First-principles data

DFT-LDA gives As substituting for Te (site 1 of 4) in BiSbSeTe2 (space group Cm) (1 in 12) a ΔE_sub of 0.70 eV. SevenNet-0 (machine-learned potential) predicts that a S atom occupying an As lattice site (S_{As}) in In2PAs (space group P-4m2) (1 out of 8) has a ΔE_sub of -0.52 eV.